[DFT-HSE06] m-lanthanum niobate, substitutional Se on the Nb site, sublattice concentration 1/4: length of lattice vector a = 7.394 angstrom, lattice constant b = 11.63 angstrom, cell parameter along the c axis = 5.227 angstrom, ⟨d⟩ from the doped site to its 4 NNs = 1.770 angstrom, change in cell volume per atom = 0.442 %
[HSE12] monoclinic ZrTiNbN3 in C2/c, monoclinic, neutral Zr antisite on the Nb site, supercell size: 36 atoms: density of states within about 0.4 eV of the Fermi energy = 0.291 states/eV per atom
[DFT-PBEsol] orthorhombic PtCuPS2 in Cmc21, orthorhombic, neutral vacant S site (next to 2 Cu and 2 Pt), 30-site supercell, all Δμ = 0 relative to the elemental phases: ΔE_f = 2.30 eV
[DFT-PBEsol] tetragonal Mn2FePdNi2 in P4mm, tetragonal, (110) surface, 5.8 Å slab: magnetic moment per atom = 2.04 μB per atom
[MACE-MPA-0 (machine-learned potential)] trigonal Nb3MoCo8 in P3m1, trigonal, neutral N interstitial defect, 36-site supercell, all Δμ = 0 relative to the elemental phases: ΔE_f = 0.15 eV
[PET-OMat-S (machine-learned potential)] monoclinic Fe4Co4SiGe3 in Pm, monoclinic: cell volume per atom = 11.7 Å^3/atom
[DFT-HSE06] trigonal Ba4SrTa4O15 in P-3m1, trigonal (remark: doubtful: the cell and its end members may not have kept one structure): enthalpy of mixing ΔH_mix from the P-3m1 end members Ba5Ta4O15 and Sr5Ta4O15 = -1.344 meV atom⁻¹
[r2SCAN+rVV10] trigonal PbClI in P3m1, trigonal, 2D slab, layer number N = 1 (remark: doubtful): EA = 3.63 eV